Task: estimate the r²SCAN-D4//ωB97X-D3(BJ) result for the gas-phase protolysis Co(EtCp)2 + HCOOH → Co(EtCp)(HCOO) + EtCpH (EtCpH: 1-ethylcyclopentadiene) (remark: the same calculation in ωB97M-V missed its lab check on activation energies; the saddle lies below the separated products; part of the path wasn't followed, so the barrier may be higher).
Answer: enthalpy barrier at 298 K with respect to the free reactants on the doublet potential energy surface 58.3 kJ/mol

Q: What does ωB97M-V//ωB97X-D3(BJ) give for the gas-phase formation of Ni(CH2CHCH2)(CH3S) and CH3CHCH2 from Ni(CH2CHCH2)2 and CH3SH by protonolysis (remark: this method missed its lab check on activation energies)?
A: The ΔH‡(298 K) relative to separated reactants on the singlet surface is 37.6 kJ/mol.

Task: estimate the PBE0-D3(BJ)//ωB97X-D3(BJ) result for the gas-phase protolysis Ru(CH3)Cp(CO)2 + N2H4 → Ru(NH2NH)(CH3)(CO)2 + CpH (remark: the same calculation in ωB97M-V missed its lab check on activation energies; the saddle lies below the separated products).
Answer: ΔH‡(298 K) relative to separated reactants on the singlet surface 85.0 kJ/mol

Task: estimate the r²SCAN-D4//ωB97X-D3(BJ) result for the gas-phase protolysis SiBr3Cl + HCl → SiBr2Cl2 + HBr (remark: the same calculation in ωB97M-V missed its lab check on activation energies).
Answer: ΔH‡(298 K) relative to separated reactants on the singlet surface 144.5 kJ/mol

Q: What does PW6B95-D3(BJ)//ωB97X-D3(BJ) give for the gas-phase protolysis Ta(CH3)3Cl2 + HCOOH → Ta(HCOO)(CH3)2Cl2 + CH4 (remark: the same calculation in ωB97M-V missed its lab check on activation energies)?
A: The ΔH‡(298 K) relative to separated reactants on the singlet surface is 7.3 kJ/mol.

Task: estimate the PBE0-D3(BJ)//ωB97X-D3(BJ) result for the gas-phase formation of Ni(CH2CHCH2)(PH2) and CH3CHCH2 from Ni(CH2CHCH2)2 and PH3 by protonolysis (remark: the same calculation in ωB97M-V missed its lab check on activation energies).
Answer: ΔH‡(298 K) relative to separated reactants on the singlet surface 78.0 kJ/mol

Task: estimate the r²SCAN-D4//ωB97X-D3(BJ) result for the gas-phase ligand-exchange reaction SiHBr3 + BH3 → SiH2Br2 + BH2Br (remark: not checked against measurements).
Answer: ΔH‡(298 K) relative to separated reactants on the singlet surface 31.6 kJ/mol

Q: What does PW6B95-D3(BJ)//ωB97X-D3(BJ) give for the gas-phase ligand exchange SiHCl3 + Si(CH3)3(N(CH3)2) → SiCl3N(CH3)2 + SiH(CH3)3 (remark: not checked against measurements)?
A: The ΔH‡(298 K) relative to separated reactants on the singlet surface is 90.7 kJ/mol.

Task: estimate the PBE0-D3(BJ)//ωB97X-D3(BJ) result for the gas-phase formation of Ta(CH3O)2(CH3)Cl2 and CH4 from Ta(CH3O)(CH3)2Cl2 and CH3OH by protonolysis (remark: the same calculation in ωB97M-V missed its lab check on activation energies).
Answer: ΔH‡(298 K) relative to separated reactants on the singlet surface 12.1 kJ/mol

Task: estimate the PW6B95-D3(BJ)//ωB97X-D3(BJ) result for the gas-phase protolysis SiHI2CH3 + HI → SiHI3 + CH4 (remark: the same calculation in ωB97M-V missed its lab check on activation energies).
Answer: ΔH‡(298 K) relative to separated reactants on the singlet surface 175.6 kJ/mol

Q: What does ωB97M-V//ωB97X-D3(BJ) give for the gas-phase protolysis In(CH3)3 + CH3CH2OH → In(CH3CH2O)(CH3)2 + CH4 (remark: this method missed its lab check on activation energies)?
A: The ΔH‡(298 K) relative to separated reactants on the singlet surface is 30.0 kJ/mol.

Task: estimate the r²SCAN-D4//ωB97X-D3(BJ) result for the reaction of BBr3 with SiH2Cl2 to form BBr2SiHCl2 and HBr in the gas phase (remark: not checked against measurements).
Answer: ΔH‡(298 K) relative to separated reactants on the singlet surface 129.5 kJ/mol

Q: What does PW6B95-D3(BJ)//ωB97X-D3(BJ) (ωB97X-V for some structures) give for the gas-phase reaction MoOCl4 + Si(CH3)(OSiH3)3 → Mo(OSi(OSiH3)3)(CH3)Cl4 (second reactant: a molecular model of a methyl; surface modeled: a low-k organosilicate) (remark: not checked against measurements; a lower saddle may exist)?
A: The ΔH‡(298 K) relative to separated reactants on the singlet surface is 190.2 kJ/mol.

Q: What does ωB97M-V//ωB97X-D3(BJ) give for the gas-phase silylation Ni(dmap)2 + Si2H6 → Ni(SiH3)(dmap) + SiH3OCH(CH2N(CH3)2)(CH3) (dmap: 1-dimethylamino-2-propoxide) (remark: not checked against measurements; spin-contaminated)?
A: The ΔH‡(298 K) relative to separated reactants on the singlet surface is 59.3 kJ/mol.

Q: What does ωB97M-V//ωB97X-D3(BJ) give for the gas-phase formation of Nb(OH)2Cl3 and HCl from Nb(OH)Cl4 and H2O by protonolysis (remark: this method missed its lab check on activation energies)?
A: The ΔH‡(298 K) relative to separated reactants on the singlet surface is 1.8 kJ/mol.

Q: What does PBE0-D3(BJ)//ωB97X-D3(BJ) give for the gas-phase formation of GeH3PH2 and H2 from GeH4 and PH3 by protonolysis (remark: the same calculation in ωB97M-V missed its lab check on activation energies)?
A: The ΔH‡(298 K) relative to separated reactants on the singlet surface is 226.8 kJ/mol.

Q: What does PW6B95-D3(BJ)//ωB97X-D3(BJ) give for the gas-phase protolysis BF(CH3)2 + HF → BF2CH3 + CH4 (remark: the same calculation in ωB97M-V missed its lab check on activation energies)?
A: The ΔH‡(298 K) relative to separated reactants on the singlet surface is 86.5 kJ/mol.

Task: estimate the PW6B95-D3(BJ)//ωB97X-D3(BJ) result for the gas-phase abstraction WH2Cp2 + O → WHCp2 + OH (remark: the same calculation in ωB97M-V missed its lab check on activation energies; the saddle lies below the separated products; strong spin-orbit coupling is left out).
Answer: enthalpy barrier at 298 K with respect to the free reactants on the triplet potential energy surface -165.3 kJ/mol

Task: estimate the PBE0-D3(BJ)//ωB97X-D3(BJ) result for the gas-phase protolysis MoF5 + CH3CH(CH3)OH → Mo(CH3CH(CH3)O)F4 + HF (remark: the same calculation in ωB97M-V missed its lab check on activation energies).
Answer: enthalpy barrier at 298 K with respect to the free reactants on the doublet potential energy surface -31.9 kJ/mol

Task: estimate the r²SCAN-D4//ωB97X-D3(BJ) result for the gas-phase protolysis Nb((CH3)3CN)(N(CH3)2)3 + CH3CH(CH3)OH → Nb(CH3CH(CH3)O)((CH3)3CN)(N(CH3)2)2 + HN(CH3)2 (remark: the same calculation in ωB97M-V missed its lab check on activation energies).
Answer: ΔH‡(298 K) relative to separated reactants on the singlet surface -35.1 kJ/mol

Q: What does PBE0-D3(BJ)//ωB97X-D3(BJ) give for the gas-phase ligand-exchange reaction AlF3 + SiCl(CH3)3 → AlClF2 + SiF(CH3)3 (remark: not checked against measurements; the saddle lies below the separated products)?
A: The ΔH‡(298 K) relative to separated reactants on the singlet surface is -23.3 kJ/mol.

Q: What does ωB97M-V//ωB97X-D3(BJ) give for the gas-phase reaction CoCp(CO)2 + SiH(OSiH3)3 → CoH(CO)2 + Si(OSiH3)3(cyclo[CHCHCHCHCH]) (second reactant: a molecular model of a hydride; surface modeled: silica) (remark: not checked against measurements; spin-contaminated)?
A: The ΔH‡(298 K) relative to separated reactants on the singlet surface is 190.2 kJ/mol.

Task: estimate the PW6B95-D3(BJ)//ωB97X-D3(BJ) result for the gas-phase oxidative addition Cu(acac) + H2O → CuH(acac)(OH) (acac: acetylacetonate) (remark: the same calculation in ωB97M-V missed its lab check on activation energies).
Answer: ΔH‡(298 K) relative to separated reactants on the singlet surface 105.6 kJ/mol

Q: What does r²SCAN-D4//ωB97X-D3(BJ) give for the gas-phase protolysis Ti(CH3)(NH2)Cp2 + NH3 → Ti(NH2)2Cp2 + CH4 (remark: the same calculation in ωB97M-V missed its lab check on activation energies)?
A: The ΔH‡(298 K) relative to separated reactants on the singlet surface is 129.0 kJ/mol.